Calculated properties

| compound | space group | case | functional | remark | result |
|---|---|---|---|---|---|
| CaPdBN | P4/nmm | biaxially strained by +3% in the (110) plane | r²SCAN | - | volume 14.2 Å³ per atom |
| BaZn2As2 | P-3m1 | biaxially strained by -1% in the (0001) plane | LDA | - | energy relative to the unstrained cell 1.828 meV/atom; mean in-plane stress, positive in tension -1.325 GPa |
| RbCrVCl6 | P-31c | biaxially strained by +0.5% in the (0001) plane | HSE06 | - | lattice constant a 6.349 Å; lattice constant c 14.81 Å; density 2.576 g/cm³; mean distance to the nearest neighbour 2.483 Å; shortest distance from Cl to its first shell of neighbours 2.363 Å; longest distance from Cl to its first shell of neighbours 2.494 Å |
| ZrSiS4 | I41/amd | - | PET-OMat-S (machine-learned potential) | - | volume 21.6 Å³ per atom |
| lutetium(III) selenide (Lu2Se3) | R-3m | - | r²SCAN+D3(BJ) | - | electron effective mass 0.48 electron masses |
| ScCuO3 | R-3c | in the unit cell of GdCuO3 | M06-SX | - | calculated band gap 0.00 eV |
| Zr2AgAuZn4 | Amm2 | - | PBEsol | - | volume 16.6 Å³ per atom |
| Fe5Cu2Ni | R-3m | - | MACE-MPA-0 (machine-learned potential) | - | elastic constant C11 262.2 GPa; elastic constant C12 118.4 GPa; elastic constant C13 75.14 GPa; elastic constant C33 307.2 GPa; elastic constant C44 34.46 GPa |
| MnFe3Co3Pt | Pmm2 | biaxially strained by +0.8% in the (010) plane | BEEF-vdW | - | volume 12.5 Å³ per atom |
| Mn2V2Cr3Ru | Pmmm | - | PBEsol+DMFT | - | calculated band gap 0.00 eV |
| calcium carbide (CaC2) | I4/mmm | at 8 GPa | PBEsol+D3(BJ) | - | calculated band gap 0.39 eV |
| SbIn3Se6 | P21/m | - | r²SCAN | - | formation energy -0.56 eV per atom |
| Ni5GaP | P4/mmm | biaxially strained by +1% in the (100) plane | HSE06 | - | volume 11.3 Å³ per atom |
| hexagonal Gd2O3 | P-3m1 | +5.4% shear strain between [11-20] and [1-100] | PBEsol | - | magnetic moment 2.80 μB per atom |
| ilmenite-type ZnTiO3 | R-3 | -0.5% uniaxial strain along [0001] | r²SCAN | - | volume 10.3 Å³ per atom |
| C8H6O4S2W | P-1 | at 1 GPa | HSE06+D3 | - | longest distance from O to its first shell of neighbours 1.148 Å; change in volume -8.360 % |
| Fe8Al | I4/mmm | - | r²SCAN | - | density of states within about 0.2 eV of the Fermi level 0.670 states/eV per atom; spin polarisation near the Fermi level -48.61 %; largest spin moment on one atom 2.693 μB |
| Ru7Rh2Ni | P3m1 | biaxially strained by -3% in the (0001) plane | HSE06 | - | density of states within about 0.2 eV of the Fermi level 0.663 states/eV per atom; energy relative to the unstrained cell 54.80 meV/atom; mean in-plane stress, positive in tension -24.25 GPa |
| Ag2HgGeS4 | Pmn21 | in the unit cell of Ag2HgGeSe4 | PBEsol | - | reflectance at 589 nm 30.01 %; refractive index at 589 nm 3.125; extinction coefficient at 589 nm 0.919; refractive index at 193 nm 2.108; extinction coefficient at 193 nm 1.667 |
| Sr2ScAuO6 | Fm-3m | at 3 GPa | HSE06+BSE | - | binding energy of the lowest direct exciton 0.906 eV |
| ordered CdS0.5Se0.5 | C2/m | - | HSE06 | - | calculated band gap 0.63 eV |
| MnWB | P4/mbm | - | MACE-MPA-0 (machine-learned potential) | without LO-TO splitting | highest zone-center phonon 583 cm⁻¹ |
| RbAsCl4 | C2 | - | LDA | doubtful: it includes the strain energy of another functional's geometry | formation energy -1.27 eV per atom |
| CaAuAs | P-6m2 | +2.4% uniaxial strain along [1-100], other dimensions held | MS-PBEl | - | density of states within about 0.2 eV of the Fermi level 0.248 states/eV per atom; mean Fermi velocity 4.387 10⁵ m/s; energy relative to the unstrained cell 5.713 meV/atom; uniaxial stress, positive in tension 3.151 GPa |